DFT results

We ran HSE06 on RuLu2LiO6 (space group P2_1/c) and found that its largest local spin magnetic moment μ_spin is 1.837 Bohr magnetons.
When Zn2CaP2 (space group P-3m1) (+3% uniaxial strain along [11-20]) is calculated with HSE06, the calculated minimum vertical band gap is 1.680 eV.
We ran M11-L on AlB2-type scandium diboride and found that its density of states within about 0.4 eV of the Fermi energy is 0.291 states/eV per atom.
We ran PBEsol on RhAcH6 (space group R-3m) (-3% biaxial strain in the (0001) plane) and found that its strain energy is 8.270 meV per atom and its mean biaxial stress (tension positive) is -4.715 GPa.
When AlPd2V (space group Fm-3m) is calculated with r²SCAN+SOC (remark: not the ground state), the magnetic moment is 0.6 μB/atom.
When GaV4CdC2 (space group P-6m2) is calculated with PBEsol, the volume per atom is 12 Å³/atom.
We ran PBEsol on IrZrSi (space group Pnma) and found that its volume per atom is 16 Å³/atom.
We ran WC on Au2MgSiTe4 (space group I-4) (remark: without LO-TO splitting) and found that its top zone-centre optical mode is 331 1/cm.
We ran PET-MAD-S 1.6 (machine-learned potential) on geikielite (MgTiO3) (space group R-3) (-4.5% uniaxial strain along [0001], other dimensions held) and found that its strain energy is 18.96 meV per atom and its uniaxial stress (tension positive) is -13.69 GPa.
We ran TM on CaGeO3 (space group R-3) and found that its formation energy is -2.4 eV/atom. In experiments on CaGeO3 (triclinic, P-1), the formation enthalpy is -1285.3 kJ/mol (298 K).
We ran SevenNet-l3i5 (machine-learned potential) on PtIrSm (space group Imma) (remark: without LO-TO splitting) and found that its top zone-centre optical mode is 205 1/cm.
We ran OFR2 on Sn2Au5 (space group P4/mmm) (remark: doubtful: it includes the strain energy of another functional's geometry) and found that its formation energy is 0.0 eV/atom.